Simulation summary

Crystal & Case & Method & Remark & Result \\
\hline
methylated a-SiO2 slab modeling SiOCH, bearing 2.8 Si-CH3 groups and 1.4 OH groups per nm² & reaction O-H* + Ni(dmap)2 → O-Ni(dmap)* + Hdmap (Ni(dmap)2 = bis(1-dimethylamino-2-propoxo)nickel) at a full inhibitor layer of (dimethylamino)trimethylsilane (bound by SiMe3(NMe2) + H* → SiC3H9* + C2H7N; 0.7 per nm²), 1.45 nm² of surface per supercell & r2SCAN+rVV10 & an unconfirmed saddle; one patch of a glass that a learned potential made; the slab may have a lower form & Bader net atomic charge of the reacting H at the saddle point 0.64 e; Bader net atomic charge of the reacting Ni at the saddle point 1.16 e \\
clean TiN(100) & reaction Mo(CO)6 → Mo(CO)5* + CO* at a full inhibitor layer of benzenethiol (bound by PhSH → C6H5S* + ½ H2; 2.8 per nm²), A = 1.78 nm², P = 10 Pa & transition-state theory on optB88-vdW//r2SCAN+rVV10 & not checked against measurements; from a constrained structure, not a true saddle; its electronic state is in doubt; the inhibitors move aside, over an unknown barrier; the product can fall back, so it assumes a further step that takes 1 s; with estimated vibrations & log10 of net reaction events per site per second at 150 °C, disregarding competing reactions -16.1; log10 of net reaction events per site per second at 250 °C, disregarding competing reactions -16.1; log10 of net reaction events per site per second at 350 °C, disregarding competing reactions -16.0 \\